At the r²SCAN+rVV10 level, vacancy-ordered double perovskite Cs$_{2}$TiBr$_{6}$ shows an E$_{form}$ of -1.77 eV atom⁻¹. Experimentally, it has a formation enthalpy of -1553 kJ/mol, or -1.788 eV/atom.

According to r2SCAN, Al3 Ga1 Zn1 (P2$_{1}$/m) (remark: elastically unstable) has a 44 component of the elastic stiffness tensor in Voigt notation of 23.6 GPa, a 55 component of the elastic stiffness tensor in Voigt notation of 3.7 GPa, a 66 component of the elastic stiffness tensor in Voigt notation of -8.4 GPa, a 15 component of the elastic stiffness tensor in Voigt notation of -0.6 GPa, a 25 component of the elastic stiffness tensor in Voigt notation of 0.4 GPa and a 35 component of the elastic stiffness tensor in Voigt notation of -0.8 GPa.

According to r2SCAN, S3 Ta1 Tl1 (Pnma) has an electron effective mass m* of 0.89 m_0.

At the r2SCAN level, Ba1 La1 Mg1 O6 Ru1 (I$\bar{4}$) shows a mean Ru spin magnetic moment including the spin polarization it induces of 2.91 Bohr magnetons.

According to HSE06, K2 O4 Re1 (C2/m) has a largest magnitude of the magnetisation integrated over one Re-centred atomic sphere of 0.30 Bohr magnetons.

According to r2SCAN, Ca2 Pt3 Y2 (R$\bar{3}$m) has a CIELAB lightness L* of 78, an a* (CIELAB colour) of -6, a colour coordinate b* of 3 and a CIELAB chroma C* of 7.

According to r2SCAN, Ca1 Pt2 Zn4 (P4$_{2}$/mnm) has an E$_{form}$ of -0.65 eV atom⁻¹.

At the r²SCAN+rVV10 level, FrSrAs (P4/nmm) shows a slope of E$_{g}$ versus pressure of 153 meV/GPa, a calculated band gap volume deformation potential of -3.10 eV, a calculated volume deformation potential of the minimum direct band gap of -2.52 eV and a bulk modulus of 20.2 GPa.

At the r²SCAN+rVV10 level, La4Bi2AsN2 (C2/m) shows a ⟨q$_{Bader}$⟩(La) of 1.70 e, a ⟨q$_{Bader}$⟩(Bi) of -0.91 e, a ⟨q$_{Bader}$⟩(As) of -1.66 e and a ⟨q$_{Bader}$⟩(N) of -1.66 e.

At the HSE06 level, La2NiPdO6 (R-3) shows a largest magnitude of the magnetisation integrated over one Ni-centred atomic sphere of 1.64 Bohr magnetons.

At the r²SCAN+U level, Sr3CaCoO6 (R-3c) shows an opposite-spin valence band edge below the VBM of 0.22 eV and an energy of the other spin channel's band edge above the conduction band minimum of 0.08 eV.

According to r2SCAN, Au6 In1 Sr12 (Im$\bar{3}$) has a Sr 4d partial density of states at the Fermi level per eV per Sr atom of 0.78, an Au 5d partial density of states at the Fermi level per eV per Au atom of 0.036, an In 5s partial density of states at the Fermi level per eV per In atom of 0.009 and an In 5p partial density of states at the Fermi level per eV per In atom of 1.35.